DFT results

harmonic transition-state theory on optB88-vdW//rev-vdW-DF2 run on the reaction Ru(CH3C(CH)CHC(CH2)CH3)* → Ru* + CH3C(CH)CHC(CH2)CH3* on Ru(10-15) (remark: the same calculation in rev-vdW-DF2 missed its lab check on barriers; the barrier may be far too high, as the path may not begin at the reactant's lowest pose) finished: log10 of the forward rate constant in s⁻¹ (200 °C) = -1.3, log10 of the forward rate constant in s⁻¹ (300 °C) = 1.3, log10 of the forward rate constant in s⁻¹ (400 °C) = 3.1, log10 of the backward rate constant in s⁻¹ (300 °C, per site at unit coverages) = 5.8
r2SCAN+rVV10//rev-vdW-DF2 run on ZrF4 adsorbed on Si-terminated ZrSi2(021) (axes c < a < b) (remark: the same calculation in rev-vdW-DF2 missed its lab check on binding energies) finished: harmonic free energy of adsorption at 10 Pa (200 °C) = -0.16 eV, harmonic free energy of adsorption at 10 Pa (300 °C) = 0.11 eV, harmonic free energy of adsorption at 10 Pa (400 °C) = 0.38 eV
PBE0-D3(BJ)//ωB97X-D3(BJ) run on gas-phase reaction MoCl5 + SiH(NH2)3 → MoHCl4 + SiCl(NH2)3, second reactant: a molecular model of a hydride on nitride; surface modeled: silicon nitride (remark: not checked against measurements) finished: reaction enthalpy at 298 K = -59.1 kJ/mol
HSE06 on r2SCAN geometries run on amorphous multicomponent oxide with In, Ga and Zn cations in a mole ratio of 2:1:2, In atom (bonded to 5 O at 2.07 to 2.51 Å), non-defective cell, melt-quench realization 3 (remark: such values missed their lab check, which had only other elements; a learned potential made the glass; the sign means little, as η is near 1) finished: quadrupole coupling C_Q of ¹¹⁵In = -230 MHz
ωB97M-V/C-PCM//B3LYP-D4 run on reaction [In(OH)₃–OSi(OH)₃]⁻(aq) + H₃PO₄(aq) (In–O cleavage, In silicate cluster model), 3 extra explicit H2O, [etchant] = 1 M, incoming ligand coordinates to the metal first (remark: this method missed its lab check; the change with temperature is unreliable; the metal has fewer neighbors than in many solids, so may react far more easily than its film; the metal may hold too few waters; ωB97M-V's barriers on metals are below measured ones; forms with a further bridge, which can be much lower, were left out) finished: log10 of the Eyring rate per bond in s⁻¹ (80 °C, 1 mol/L of etchant) = 5.5, log10 of the Eyring rate per bond in s⁻¹ (160 °C, 1 mol/L of etchant) = 6.8
r2SCAN+rVV10 run on p(2×1)-O/Mo(110) (0.5 ML, threefold hollow), surface Mo atom (bonded to O and 10 Mo, and to C of the adsorbate; 1.1 Å below the adsorbate-free surface's top heavy atom; one of 2 alike) beside reacted AlMe3 (split into C2H6Al (on O) and CH3 (on Mo)), surface coverage 0.89 nm⁻² (remark: other products may be lower) finished: bond length Mo-O = 2.08 Å, shortest bond length Mo-Mo = 2.61 Å, longest bond length Mo-Mo = 3.21 Å, bond length Mo-C (to the adsorbate) = 2.28 Å
PBEsol + defect scattering theory run on NbSi₂ (P6₂22, hexagonal), phosphorus interstitial (remark: not checked against measurements) finished: residual resistivity in the dilute limit (averaged over directions) = 64.7 μΩ cm per at.%
r2SCAN+rVV10 run on w-BN with a 180° domain wall on (10-10), IDB* zigzag inversion domain boundary, +2% biaxial strain perpendicular to the c axis finished: mean bond length of B (inside a domain) = 1.583 Å, mean bond length of B (at the wall) = 1.576 Å, mean bond length of B (at the moving wall's transition state) = 1.566 Å
HSE06 ΔSCF on r2SCAN+rVV10 geometries run on Si(100)-(2×1), with one Cl on each dimer atom, surface Si atom (bonded to Cl and 2 Si, and to Cl of the adsorbate; 1.6 Å below the adsorbate-free surface's top heavy atom) beside reacted Cl2 (split into 2 × Cl (on Si)), coverage 0.85 per nm² (remark: other products may be lower) finished: core-level Si 2p3/2 binding energy (from the vacuum level of the adsorbate-free surface, calibrated to one measured line) = 107.18 eV, core-level Si 2p3/2 binding-energy shift (relative to the substrate's own line) = 2.11 eV
RPBE//rev-vdW-DF2 run on CH₂C(O)CHC(O)O* → CH₂C(CH)O* + CO₂* on Cu(111) (remark: not checked against measurements) finished: reaction energy (each species adsorbed separately) = 0.05 eV
rev-vdW-DF2//r2SCAN+rVV10 run on bare Ir(111) facet, reaction Hf(NMe2)4 → Hf(NMe2)3* + NMe2* (dissociative adsorption), periodic surface cell, 1.02 nm² (remark: r2SCAN+rVV10 missed its lab check on barriers; a higher saddle may lie on the way; crowded by its periodic images; the saddle covers only a later part of the step) finished: activation barrier (from the adsorbed state) = 0.74 eV, transition-state energy (relative to the separated reactants) = -2.63 eV, reverse barrier = 0.18 eV
harmonic transition-state theory on r2SCAN+rVV10//rev-vdW-DF2 run on the reaction SiFN(CH3)2* → N(CH3)2* + SiF* on Si-terminated PtSi(011) (axes b < a < c) (remark: the same calculation in rev-vdW-DF2 missed its lab check on barriers) finished: log10 of the forward rate constant in s⁻¹ (200 °C) = 6.3, log10 of the forward rate constant in s⁻¹ (300 °C) = 7.6, log10 of the forward rate constant in s⁻¹ (400 °C) = 8.4, log10 of the backward rate constant in s⁻¹ (300 °C, per site at unit coverages) = 6.0
ωB97M-V//ωB97X-D3(BJ) run on gas-phase dissociation MoCp(CO)2⁺ → MoCp(CO) + CO⁺ (remark: not checked against measurements; a ground state's spin is unsure) finished: dissociation energy at 0 K = 9.37 eV
r2SCAN+rVV10 run on a shorted capacitor of tetragonal (P4mm) BaTiO3 (001) between Pt(001) electrodes, 17 cation planes thick, ending in TiO2, at -2% biaxial strain, fcc Pt strained to fit the film, abrupt single-domain model, at the interface that the polarization points away from (remark: not checked against measurements) finished: distance from the film's outermost cations to the electrode's first plane = 2.20 Å, buckling of the electrode's first plane = 0.00 Å, Bader charge of the nearer half of the electrode = 0.58 e/nm², mean Bader charge of the film's outermost O = -1.14 e, greatest height of the film's O beyond its outermost cations = 0.08 Å
transition-state theory on optB88-vdW//r2SCAN+rVV10 run on amorphous WO₃ with 4.1 × 10¹⁴ OH/cm² (model of W native oxide), reaction MoCl5 → MoCl4* + Cl* at a full inhibitor layer of butylphosphonic acid (bound by BuPO3H2 + OH* → PC4H10O3* + H2O; 1.4 per nm²), less one molecule per cell,, supercell area 1.46 nm², p_gas = 10 Pa (remark: not checked against measurements; an unconfirmed saddle; one patch of a glass that a learned potential made; with estimated vibrations) finished: log10 of the rate constant of the reaction from the adsorbed state in s⁻¹ (400 °C) = 12.6
HISS run on fluorine incorporated in place of oxygen in an amorphous In-Zn-O network (In-to-Zn ratio of 1 to 3), 4-fold O site, pre-defect distances 1.99/2.02 Å to Zn and 2.13/2.30 Å to In (remark: a learned potential made the glass; not checked against measurements; one site in one model) finished: transition level below conduction band (+1/-1) = -0.49 eV
r2SCAN+rVV10 run on amorphous SiO₂ slab with 4.1 Si-bound CH₃ groups per nm² of surface, etch step (*O)3Si(CH3) + H2O(g) → (*O)2Si(CH3)(OH) + *OH (H2O breaking the Si-O back bond), Si site, reactant r(Si-O) = 1.61, 1.64, 1.66 Å and r(Si-C) = 1.84 Å, rupture of the 1.66 Å bond, A_cell = 1.45 nm² (remark: may include the release of crowding strain; one patch of a glass that a learned potential made; one site of one small amorphous model) finished: length of the new Si-O bond in the product = 1.64 Å, length of the new O-H bond in the product = 0.97 Å
r2SCAN meta-GGA run on amorphous Ta₂O₅ sandwiched between TiN(001) electrodes, O atom (bonded to 2 Ta at 1.84 to 2.01 Å with an angle of 163°; 4.3 Å into the amorphous Ta2O5 from the electrode's outer plane) in a stack (remark: one small model of the interface) finished: Bader charge of O (ground state) = -1.18 e
HSE06 on r2SCAN+rVV10 geometries run on monoclinic (P21/c) HfO2 with Al on 18.8% of the cation sites and compensating vacancies on 4.69% of the O sites, stress-free, one quasi-random Hf26Al6O61 cell (remark: not checked against measurements; the polar phase is strongly distorted) finished: highest filled level relative to the polar Pca21 phase's (aligned at the anions) = 0.05 eV, lowest empty level relative to the polar Pca21 phase's (aligned at the anions) = 0.13 eV
optB88-vdW//PBE0-D3(BJ) run on gas-phase reaction Ti(CH3)2Cp2 → Ti(CH3)2Cp + Cp (remark: not checked against measurements) finished: reaction enthalpy at 298 K = 334.9 kJ/mol
PBE0-D3(BJ)/SMD//B3LYP-D4 with 12 explicit outer waters run on the aqueous equilibrium [GeF4(OH)(H2O)]⁻ + HF ⇌ [GeF5(H2O)]⁻ + H2O (remark: not checked against measurements, and ωB97M-V/SMD's mean absolute error on binding constants is 1.8 log units) finished: log10 of the equilibrium constant at 25 °C = 4.3
HSE06 ΔSCF on r2SCAN+rVV10 geometries run on hydroxylated m-HfO₂(-111) surface with terminal OH, bridging OH and H₂O coverages of 2.3, 2.3 and 2.3 nm⁻², C atom (in CHO2; bonded to H and 2 O) of reacted HCOOH (split into CHO2 (on Hf) and H (on O)), surface coverage 0.76 nm⁻² (remark: its lab check passed, but had no case like this; other products may be lower; less sure, as electrons probably drifted into a level that the hole pulls down) finished: core-level C 1s binding energy (from the vacuum level of the adsorbate-free surface, calibrated to one measured line) = 293.81 eV
ωB97M-V/SMD//B3LYP-D4 with no outer waters run on aqueous conversion of [VO2(C2H4NO2)(H2O)] (distorted trigonal bipyramidal, singlet, ligand bound by 1 amine N and 1 carboxyl O) to [VO2(C2H5NO2)(OH)] (tetrahedral, singlet, ligand bound by 1 carboxyl O, protonated at amine N), balanced by liquid water; ligand, in any protonation state: glycinate (remark: not checked against measurements) finished: standard Gibbs energy change at 25 °C = -2.2 kJ/mol
r2SCAN on r2SCAN+rVV10 geometries run on bare (0001)-oriented cobalt surface, C atom (bonded to 3 H and C) of intact adsorbed acetic acid, surface coverage 1.19 nm⁻² (remark: the hole is probably overscreened in this small cell) finished: Bader charge of C (with the core hole, counting its charge) = -1.13 e, adsorbate's gain of Bader electrons with the core hole (which overstates the charge transfer) = 0.64
r2SCAN on r2SCAN+rVV10 geometries run on clean NiSi(010) surface (indexed in Pnma with b as the shortest axis), surface Ni atom (bonded to 4 Si, and to Br of the adsorbate; 0.2 Å above the adsorbate-free surface's top heavy atom) beside intact adsorbed HBr, surface coverage 0.89 nm⁻² (remark: the thin slab distorts; the surface is metastable, as it has a lower form; at best metastable, as a reacted form is lower) finished: Bader charge of Ni (ground state) = -0.41 e, Bader charge of Ni (with the core hole, counting its charge) = -0.02 e
r2SCAN+rVV10 on r2SCAN geometries run on additional Ru atom in porous low-k organosilicate (SiCOH) containing two CH3 groups for every three Si, EF = Eg/2 above the VBM (remark: not checked against measurements; the glass is a bond-switching model) finished: most stable charge state = 0.00 e
r2SCAN with a full core hole run on InGaZnO₄ with an amorphous structure, O atom (of a hydroxyl; neighbours Ga at 2.00 Å (which has 5 O), In at 2.28 Å (5 O); H at 0.982 Å; 0.98 Å from the defect) at interstitial H (charge +1; as a hydroxyl; nearest metals Ga at 2.4 Å, In at 2.6 Å, Ga at 2.8 Å, Ga at 2.9 Å and Zn at 3.0 Å), broadening = 1 eV, energy calibrated to expt. ZnO peak (remark: not checked against measurements; a learned potential made the glass; includes a lasting rearrangement of the glass) finished: peak cross-section of the O K-edge absorption (1st of 3 peaks) = 0.80 Mb, peak cross-section of the O K-edge absorption (2nd of 3 peaks) = 1.23 Mb, peak cross-section of the O K-edge absorption (3rd of 3 peaks) = 1.15 Mb
DFT (PBEsol) run on Al-for-Sc substitution at the Σ3 (112)[1-10] STGB of L1_2 Al₃Sc, antisite areal density 1/1.64 nm⁻² (remark: not checked against measurements; the cut leaves faces that lie above the crystal's plain ones) finished: Rice-Wang change in the work of separation per antisite atom (negative if embrittling) (antisite atom at its most stable site on either fracture surface) = -0.85 eV
r2SCAN meta-GGA run on a regular Hf-O bond near the interface of amorphous HfO2 on amorphous InGa3Zn2O8, 3.0 Å into the amorphous HfO2 from interface 1, total charge 0, reaction: Hf-O + H2 → Hf-H + H-O (remark: one path at one site in one model; the products have a lower arrangement; not checked against measurements) finished: reverse barrier = 0.26 eV
LAK on r2SCAN geometries run on amorphous In-Ga-Zn oxide (In:Ga:Zn = 1:2:1), O atom (bonded to 1 In, 2 Ga and 1 Zn at 1.85 to 2.49 Å), defect-free, quenched sample 3 (remark: such values missed their lab check; a learned potential made the glass) finished: quadrupole coupling C_Q of ¹⁷O = 2.06 MHz
PW6B95-D3(BJ)//ωB97X-D3(BJ) run on gas-phase ligand-exchange reaction MoBr₄ + AlH(CH₃)₂ → MoHBr₃ + Al(CH₃)₂Br (remark: not checked against measurements) finished: reaction enthalpy at 298 K = -46.9 kJ/mol
r2SCAN-D4//ωB97X-D3(BJ) run on dissociative electron attachment to gas-phase As(O)H yielding O⁻ and AsH (remark: not checked against measurements) finished: thermochemical threshold energy at 0 K = 3.08 eV